Computed values

SevenNet-l3i5 (machine-learned potential) run on SrCu (space group R-3m), -3% uniaxial strain along [0001], other dimensions held finished: energy relative to the unstrained cell = 2.952 meV/atom, uniaxial stress, positive in tension = -1.007 GPa
bond-order (force field) run on Cd5Se3Te2 (space group R3m, no. 160), uniaxially strained by +1.5% along [0001] finished: energy relative to the unstrained cell = 1.255 meV/atom, uniaxial stress, positive in tension = 0.862 GPa
r²SCAN+D3(BJ) run on 4H-tin disulfide (space group P63mc, no. 186), uniaxially strained by -1.2% along [11-20] finished: energy relative to the unstrained cell = 1.375 meV/atom, uniaxial stress, positive in tension = -1.564 GPa
vdW-DF-cx run on Sr2TeI2 (space group P-3m1, no. 164), under biaxial strain of +1% in the (0001) plane finished: energy relative to the unstrained cell = 0.892 meV/atom, mean in-plane stress, positive in tension = 0.354 GPa
SCAN run on TiSiC2 (space group P-4m2), +1.6% uniaxial strain along [100] finished: energy relative to the unstrained cell = 2.663 meV/atom, uniaxial stress, positive in tension = 4.759 GPa
DFT-PBEsol run on zinc-blende GaSb (space group F-43m), +0.75% shear strain between [110] and [001] finished: energy relative to the unstrained cell = 0.184 meV/atom, shear stress = 0.277 GPa
DFT-r2SCAN run on silicon (space group Ia-3, no. 206), [001]–[110] shear strain: +3.6% finished: energy relative to the unstrained cell = 5.444 meV/atom, shear stress = 2.671 GPa
DFT-PBEsol run on NiPtTi2Ge2 (space group R3m, no. 160), uniaxially strained by +2% along [0001] finished: energy relative to the unstrained cell = 4.413 meV/atom, uniaxial stress, positive in tension = 4.403 GPa
PET-OMat-S (machine-learned potential) run on InCuNiHf (space group F-43m, no. 216), under biaxial strain of -3% in the (001) plane finished: energy relative to the unstrained cell = 11.73 meV/atom, mean in-plane stress, positive in tension = -3.973 GPa
DFT-r2SCAN run on Al2PSb (space group P3m1), +3% biaxial strain in the (0001) plane finished: energy relative to the unstrained cell = 20.22 meV/atom, mean in-plane stress, positive in tension = 4.161 GPa
SCAN+rVV10 run on rutile titanium dioxide (space group P42/mnm, no. 136), [110]–[001] shear strain: +5.4% finished: energy relative to the unstrained cell = 11.98 meV/atom, shear stress = 6.689 GPa
PET-OMAD-S (machine-learned potential) run on NaCl-type strontium oxide, uniaxially strained by -0.5% along [110] finished: energy relative to the unstrained cell = 0.180 meV/atom, uniaxial stress, positive in tension = -0.678 GPa